Calculated properties

C10H4Cl5NO2S [P-1, no. 2], -3% [001] uniaxial strain, lateral dimensions fixed
functional: BEEF-vdW
strain energy per atom: 1.227 meV/atom
uniaxial stress (+ tensile, − compressive): -0.531 GPa

GaBiSe4 [Cmmm]
functional: r²SCAN
volume: 27.3 Å³ per atom

MgCdCl2 [P63/mmc, no. 194]
functional: vdW-DF-C09
remark: without LO-TO splitting
maximum zone-center phonon frequency (no LO-TO splitting): 413 cm⁻¹

HfSeCl2 [R3m, no. 160]
functional: PBEsol
m_e*: 0.61 m_e

chalcopyrite copper indium ditelluride
functional: HSE06
calculated E_g^dir: 0.974 eV
experimental value: band gap = 0.97 eV (single crystal, 300 K, direct, n-type, In-annealed, optical absorption)

Tl2TaSCl5 [I4mm, no. 107]
functional: BLYP
calculated E_g^dir: 2.248 eV

Ag7AuCd2Sb [Cm, no. 8], fixed Ag7AuGa2Sb cell
functional: PBEsol
electronic density of states near the Fermi level (within about 0.4 eV): 0.262 states/eV per atom

Ca4Sb2S [I4/mmm]
functional: r²SCAN
ΔE_f: -1.49 eV/atom

Sc3Ir2Hg3 [P-62m, no. 189]
functional: r²SCAN
ΔE_f: -0.67 eV/atom

NaHgSe [C2/m, no. 12], uniaxial strain ∥ [001]: -1%
functional: MACE-MPA-0 (machine-learned potential)
strain energy per atom: 0.232 meV/atom
uniaxial stress (+ tensile, − compressive): -0.106 GPa

SrAgGe3 [I4mm, no. 107]
functional: PET-OMAD-S (machine-learned potential)
c44: 27.65 GPa
ν_H: 0.351
longitudinal wave velocity of the polycrystalline aggregate: 3.765 km s⁻¹
polycrystalline transverse sound velocity: 1.803 km s⁻¹
θ_D from elastic constants: 217.3 K

indium monoantimonide [Pmna, no. 53], uniaxial strain ∥ [001]: +1.5%
functional: HSE06
electronic density of states near the Fermi level (within about 0.4 eV): 0.456 states/eV per atom
strain energy per atom: 2.069 meV/atom
uniaxial stress (+ tensile, − compressive): 1.508 GPa